Computed values

bare NiAl(110) surface, ordered monolayer of the sulfonic acid C4H10O3S (R-SO3H → RSO3* + ½ H2, R = butyl), 4.33 molecules per nm², 1 per cell by BEEF-vdW on rev-vdW-DF2 geometries (remark: this kind of calculation missed its lab check; such changes were mostly too negative) -> work function shift ΔΦ on coating -1.31 eV
unmodified tantalum (110), ordered monolayer of the sulfonic acid C4H10O3S (R-SO3H → RSO3* + ½ H2, R = butyl), 4.35 molecules per nm², 1 per cell by optB88-vdW on rev-vdW-DF2 geometries (remark: this kind of calculation missed its lab check; such changes were mostly too negative; noisy by about 0.05 eV; its size may be too small, as electrons can leak through the layer) -> work function shift ΔΦ on coating -3.42 eV
bare ZrN(100) surface, ordered monolayer of the carboxylic acid C11H5F17O2 (R-COOH → RCOO* + ½ H2, R = 1H,1H,2H,2H-perfluorodecyl), 2.73 molecules per nm², 2 per cell by optB88-vdW on rev-vdW-DF2 geometries (remark: this kind of calculation missed its lab check; such changes were mostly too negative; noisy by about 0.05 eV) -> work function shift ΔΦ on coating 0.74 eV
unmodified nickel (111), ordered monolayer of the phosphonic acid C12H27O3P (R-PO(OH)2 → RPO3H* + ½ H2, R = dodecyl), 3.21 molecules per nm², 1 per cell by r2SCAN+rVV10 on rev-vdW-DF2 geometries (remark: this kind of calculation missed its lab check; such changes were mostly too negative) -> work function shift ΔΦ on coating -0.91 eV
bare GaN(101̄0) surface, ordered monolayer of the carboxylic acid C3H6O2 (R-COOH → RCOO* + H*, R = ethyl, H* on a surface anion), 3.04 molecules per nm², 1 per cell by r2SCAN+rVV10 on rev-vdW-DF2 geometries (remark: this kind of calculation missed its lab check; such changes were mostly too negative) -> coating-induced work function change Δφ from the vacuum level shift under flat-band conditions -1.58 eV
bare SnO₂(110) in the rutile structure, ordered monolayer of the phosphonic acid C12H11O3P (R-PO(OH)2 → RPO3H* + H*, R = biphenyl-4-yl, H* on a surface anion), 3.11 molecules per nm², 2 per cell by optB88-vdW on rev-vdW-DF2 geometries (remark: this kind of calculation missed its lab check; sensitive to the slab's thickness; such changes were mostly too negative; a proton has passed between the heads, so the equation gives their average form) -> coating-induced work function change Δφ from the vacuum level shift under flat-band conditions -1.86 eV
bare anatase TiO2(101), ordered monolayer of the carboxylic acid C12H24O3 (R-COOH → RCOO* + H*, R = 11-hydroxyundecyl, H* on a surface anion), 5.17 molecules per nm², 2 per cell by optB88-vdW on rev-vdW-DF2 geometries (remark: this kind of calculation missed its lab check; such changes were mostly too negative) -> coating-induced work function change Δφ from the vacuum level shift under flat-band conditions -0.09 eV
bare TiN(100) surface, ordered monolayer of the alkyne C8H6 (R-C≡CH → RCC* + ½ H2, R = phenyl), 4.48 molecules per nm², 2 per cell by rev-vdW-DF2 (remark: this kind of calculation missed its lab check; such changes were mostly too negative) -> work function shift ΔΦ on coating 0.84 eV